Simulation summary

HSE06 on r²SCAN+rVV10 geometries predicts that polar orthorhombic HfO2 containing Zr on 25% of the cation sites in a planar arrangement, adjacent cation planes normal to the a axis being filled in turn (zero stress, Hf24Zr8O64 supercell, homogeneous switching with the polar and spacer layers exchanging roles) (remark: not checked against measurements; may be too low, as this method's own top may lie elsewhere; another path to the same state is lower) has a switching barrier of 49.2 meV per formula unit.
r²SCAN+rVV10 gives one Ir atom on free-standing monolayer 1H-MoS2 with two neighbouring empty S columns (remark: not checked against measurements; a trap on the path costs more to leave; assumes that the spin changes freely; leaving the opening costs more) a barrier to pass through the sheet from where it lands of 0.61 eV.
HSE06-D3//r²SCAN+rVV10 predicts that EtSH adsorbed on fluorinated anatase TiO2(101), with 5.2 terminal F and 5.2 bridging F per nm² (molecular adsorption, coverage 0.86 nm⁻²) (remark: not checked against measurements; the program warned about an electronic state; the gap nearly closes, so it's sensitive to the cell and method) has an adsorption energy (negative if bound) of -0.32 eV.
HSE06-D3(BJ)//r²SCAN+rVV10 predicts that the reaction Hf(NMe2)4 → Hf(NMe2)3* + NMe2* (dissociative adsorption) on bare monoclinic HfO2(-111) (1.31 nm² surface cell) (remark: not checked against measurements) has an adsorption energy before reaction (negative if bound) of -4.05 eV and a reaction energy (from the separated reactants to the product, at the best site found) of -4.40 eV.
r²SCAN+rVV10 gives a single Mo adatom on Mo(110) under 3% biaxial tensile strain (remark: this method missed its lab check on metal adatoms) an adsorption energy from the free atom (negative if bound) of -4.939 eV.
B2GP-PLYP-D3(BJ)//ωB97X-D3(BJ) predicts that the gas-phase dissociative electron attachment e⁻ + SiCl3(StBu) → SiCl3 + StBu⁻ (remark: not checked against measurements) has a thermochemical threshold energy at 0 K of 1.74 eV.
PBE0-D3(BJ) on r²SCAN+rVV10 geometries predicts that one HCl molecule in a-C:H with a hydrogen content of 36 at.% (simulation cell C96H54) (remark: not checked against measurements; the glass is a bond-switching model; for the intact gas, which may also react with the glass) has a solution energy at the lowest site (from the free gas, negative if bound, median over 5 cells) of -0.44 eV.
transition-state theory on PBEsol predicts that a single Rh adatom at a B step (with a triangular microfacet), with Ta in every second site of its edge, of Rh(111) (remark: the same calculation in r2SCAN+rVV10 missed its lab check on barriers; the added element's arrangement is assumed) has a rate per path of hopping on the terrace (25 °C) of 2.8e+08 s⁻¹, a rate per path of hopping on the terrace (100 °C) of 1.7e+09 s⁻¹, a rate per path of hopping on the terrace (250 °C) of 1.4e+10 s⁻¹ and a rate per path of hopping on the terrace (400 °C) of 4.3e+10 s⁻¹.